First-principles data

gaseous SiHF2Br, name: bromodifluorosilane
functional: PBE0-D3(BJ)//ωB97X-D3(BJ)
ionization energy without geometry relaxation: 11.62 eV
AIE: 11.13 eV

cubic diamond (C), Sn–vacancy pair, in the lowest-lying minimum on its diffusion path
functional: DFT-HSE06
remark: depends on the cell's size; the same calculation in r2SCAN missed its lab check
min eig(P_ij), elastic dipole tensor, q = -2, E_F − E_VBM = 0 (positive for expansion): 2.1 eV
middle of the three eigenvalues of the elastic dipole P, charge state q = -2, Fermi level pinned at the VBM, P > 0 for expansion: 48.9 eV
P_max(q = -2, E_F = E_VBM), largest eigenvalue of the elastic dipole tensor (positive = expansion): 48.9 eV

gaseous CH2(SiH3)2, name: 1,3-disilapropane
functional: ωB97M-V without VV10//ωB97X-D3(BJ)
dipole moment: 0.89 D
isotropic static electronic polarizability: 10.2 Å^3

amorphous HfO2 film surface with an areal OH density of 6.7/nm², reaction O-H* + HfCp2Me2 → O-Hf(C5H5)2Me* + CH4 (HfCp2Me2 = bis(cyclopentadienyl)dimethylhafnium), A = 1.19 nm², P = 10 Pa
functional: transition-state theory on optB88-vdW//r²SCAN+rVV10
remark: r2SCAN+rVV10 missed its lab check on sticking probabilities; one patch of a glass that a learned potential made
lg(r_net / s⁻¹) per site, competing pathways excluded, T = 150 °C: 1.6
lg(r_net / s⁻¹) per site, competing pathways excluded, T = 250 °C: 1.6
lg(r_net / s⁻¹) per site, competing pathways excluded, T = 350 °C: 0.9
lg(r_net / s⁻¹) per site, competing pathways excluded, T = 450 °C: 0.5

low-density a-InGaZnO4 (ρ = 4.75 g/cm³), O atom (bonded to 1 In and 3 Zn; 3.56 Å from the defect) at an O vacancy (charge +2; the missing O was bonded to 1 In, 1 Ga and 1 Zn; nearest metals Zn at 2.3 Å, In at 3.3 Å, Ga at 3.3 Å and In at 3.6 Å)
functional: HSE06 on r²SCAN geometries
remark: such values missed their lab check; a learned potential made the glass
¹⁷O quadrupole coupling C_Q (eQV_zz/h): -4.13 MHz

the reaction CH3C(CH2)OH* → CH3C(CH)OH* + H* on Al/Rh-terminated RhAl(110)
functional: RPBE//rev-vdW-DF2
forward activation barrier from the adsorbed reactant: 0.56 eV
transition-state energy referenced to the vapour-phase reactant: 0.53 eV

C at the 22° (10 -9 -1 7)/(5 -11 6 7) asymmetric GB in hcp Ru, lowest-lying configuration found, 3.37 solute atoms nm⁻²
functional: PBEsol + Landauer transport
remark: the same calculation in r2SCAN missed its lab check on pure metals' clean boundaries
solute-induced increase in specific grain boundary resistance: -0.011 fΩ m²
specific resistance (resistance × area): 0.656 fΩ m²
mean electron reflectance with the (10 -9 -1 7) grain as the incident side: 50.3 %
mean electron reflectance with the (5 -11 6 7) grain as the incident side: 51.5 %
area-normalised Landauer conductance, G/A: 0.7758 ×10¹⁵ S/m²

the gas-phase dissociation SiH2(CO) → SiH(CO) + H
functional: ωB97M-V//ωB97X-D3(BJ)
remark: not checked against measurements
energy required to break the bond at T = 0 K: 2.97 eV

Al [Fm-3m], Mg migration by the vacancy mechanism, path: the lowest for long-range travel, on Al's site, paired with a vacancy of Al
functional: DFT-r2SCAN
remark: a rival form or path lies close; the same calculation in PBEsol missed its lab check
ΔV_m (> 0 if the migration barrier rises under compression): 3.7 Å^3
dE_m/dε for in-plane biaxial strain, (111) plane (ε > 0 in tension, min. over orientations): -32 meV/%
biaxial strain sensitivity of the activation energy for migration, (111) plane, tension positive, signed maximum over orientations: -18 meV/%
minimum strain derivative of the migration barrier over orientations, uniaxial stress along [100] (tensile strain positive): -60 meV/%
maximum strain derivative of the migration barrier over orientations, uniaxial stress along [100] (tensile strain positive): 21 meV/%

the reaction MoCl5* → MoCl4* + Cl* on Si-terminated tetragonal MoSi2(112) precovered with 19.4 Mo per nm², 1.24 nm² cell
functional: optB88-vdW//rev-vdW-DF2
remark: the same calculation in rev-vdW-DF2 missed its lab check on clean surfaces' barriers; the saddle has no imaginary mode on a rigid slab; the clean surface's value is doubtful; further bonds break past the saddle
ΔΔE_TS (covered − clean, each vs. gas phase): -4.60 eV

the gas-phase dissociative ionization e⁻ + GeHEt2 → GeEt2⁺ + H + 2 e⁻
functional: ωB97M-V//ωB97X-D3(BJ)
remark: not checked against measurements
0 K thermochemical limit for the reaction: 9.83 eV

amorphous phase of In-Ga-Zn-O with 2:1:1 cation stoichiometry, In atom (bonded to 6 O at 2.04 to 2.58 Å), defect-free, melt-quenched sample 5
functional: LAK on r²SCAN geometries
remark: such values missed their lab check, which had only other elements; a learned potential made the glass
QCC C_Q for In-115: -199 MHz

wurtzite AlN with 12.5% Zn and 12.5% Zr on the cation sublattice, zero stress, one Al36Zn6Zr6N48 special quasirandom structure (SQS)
functional: DFT-PBEsol
remark: the same calculation in r2SCAN+rVV10 missed its lab check
k_t²: 13.6 %

Ge-substituted 3C-SiC (F-43m) at a doping level of 3.0×10²¹ atoms/cm³ (6.25% of Si lattice positions), periodic dopants in the neutral charge state, lattice vectors of the r2SCAN-relaxed undoped host, spin-orbit effects omitted
functional: TASK on r²SCAN geometries
remark: not checked against measurements
change in VBM energy due to doping, with the host atom cores as reference: 0.019 eV
valence-band-edge spectral weight after doping: 98 %
Ge contribution to the valence band maximum: 2.4 %
change in CBM energy due to doping, with the host atom cores as reference: 0.047 eV
unfolded weight at the conduction band edge E_c: 98 %
fraction of the conduction band edge state on germanium: 5.0 %

TaN [P-62m]
functional: r²SCAN + Boltzmann transport with electron-phonon scattering
remark: this method missed its lab check
ρ_a(295 K), phonon-limited: 11.1 micro-ohm cm
c-axis phonon-limited resistivity at 295 K: 11.6 micro-ohm cm
electron-phonon resistivity ρ_e-ph at 295 K (inverse of the orientationally averaged conductivity): 11.3 micro-ohm cm
λ_mfp at 295 K, from ρλ/ρ_e-ph: 32.1 nm

the reactant complex of the gas-phase addition MoO2F2 + H2O → MoO(OH)2F2, singlet
functional: PBE0-D3(BJ)//ωB97X-D3(BJ)
remark: not checked against measurements
relative enthalpy at 298 K (vs. separated reactants): -43.9 kJ/mol